DFT results

Crystal  System  Method  Remark  Nuclear quadrupole coupling constant C_Q of ¹⁷O [MHz]  Electric field gradient asymmetry parameter
amorphous phase of InGaZnO4 (270 K/ps quench)  O atom (bonded to 2 In, 1 Ga and 1 Zn; 3.93 Å from the defect) at interstitial H (charge -1; as H on metal; nearest metals Zn at 1.6 Å, In at 1.8 Å, Zn at 3.0 Å, Ga at 3.2 Å and In at 3.3 Å)  DFT (r2SCAN)  such values missed their lab check; a learned potential made the glass; usually not the lowest form at this charge; includes a lasting rearrangement of the glass; the sign means little, as η is near 1  2.96  0.90